LuBi₂O₄Cl [No. 123] | derived from r²SCAN, and from the RPA on the lowest face (on RPBE's orbitals, with r²SCAN's relaxation) | Griffith critical stress intensity factor from the random-phase approximation: 0.327 MPa √m
MgCd₂Se₃ [No. 36] | r²SCAN+rVV10 | net spin moment: 0.0 μ_B/atom
Sr8Pd23NbO32 [Imm2] | r²SCAN | calculated density: 7.72 g/cm^3 | E_compound − E_competing phases: 71 meV/atom | cohesive energy (E_coh): 4.58 eV per atom | Fermi-level density of states: 0.18 per eV per atom
spinel cobalt orthogermanate | r²SCAN+U | ΔH_f: -1.6 eV per atom
Hf₄Co₂In₃Ga₂ [No. 12] | r²SCAN | bulk elastic modulus: 115 GPa
Ni2GeSi [P21/m] | r²SCAN+rVV10 | cell volume per atom: 12 A^3/atom
Ba6IrO2 [C2/c] | r²SCAN | cell volume per atom: 44 A^3/atom
Sr₃MgGeN₄ [No. 52] | r²SCAN | calculated density: 4.68 g/cm^3 | E_compound − E_competing phases: -23 meV/atom | cohesive energy (E_coh): 4.20 eV per atom
Zr₃NbC₄ [No. 166], dilute Hf solute | r²SCAN | enthalpy of dissolution per Hf atom: -2.25 eV | Hf solution enthalpy at saturation: -0.06 eV | lattice volume change per dissolved hafnium atom: 2.7 Å3
TlCu3S3 [Pm-3n] | r²SCAN | ΔH_f: -0.3 eV per atom
ZnBe₂Te₃ [No. 9] | HSE | calculated direct gap E_g^dir: 3.11 eV | calculated band gap including spin-orbit coupling: 2.45 eV
La2ZrO5 [Pnma] | r²SCAN | ΔH_f: -3.7 eV per atom
In₄Sb₃As [No. 215], (100)-oriented surface | r²SCAN+rVV10 | surface energy per unit area: 0.7 J m⁻²
Ba7Ca2Mn3V2O20 [R-3m] | r²SCAN+U | surface oxygen vacancy formation energy: 4.92 eV
Hf₂CoIn [No. 12], (101̄)-oriented surface, no spin | r²SCAN+rVV10 | electron work function: 4.1 eV
NaUF₆ [No. 225], (100)-oriented surface | the study of adsorption in HSE06 (starting from r²SCAN+rVV10's structures) | adsorption energy E_ads of CO calculated with the HSE06 hybrid functional: -0.10 eV
Ho₃Tl₅ [No. 63] | r²SCAN | mean E_vac for a set of vacancies: 0.57 eV
Tb₅Ni₂Bi [No. 140] | r²SCAN | shear modulus: 21 GPa | Young's modulus: 57 GPa
Pb₃₁MoSe₃₂ [No. 139] | r²SCAN+rVV10 | bulk elastic modulus: 54 GPa
cubic tetraarsenic hexoxide, substitutional F impurity at the O site (F_O) | the study of a defect in HSE06 (with r²SCAN+rVV10's lattice and size correction) | HSE06 defect acceptor level above the VBM: 3.13 eV | deepest defect level from the nearest band edge (HSE06): 2.30 eV | dopant donor level below the CBM (HSE06): 2.30 eV
In₃Se₂S₂ [No. 12] | r²SCAN | net spin moment: 0.0 μ_B/atom
Ge₂SiO₆ [No. 72], O monovacancy (V_O) | the study of a defect (r²SCAN, against HSE06's band edges) | E_f(V_O) at E_F = E_VBM + E_g/2 in the O-poor limit: 0.38 eV
Sn₄P₃ (tetratin triphosphide) [No. 166], (101̄7)-oriented surface | r²SCAN+rVV10 | surface energy per unit area: 0.6 J m⁻²
Hf₂NiAsP [No. 194], (101̄4)-oriented surface | r²SCAN | r2SCAN molecular adsorption energy of NH₃: -1.40 eV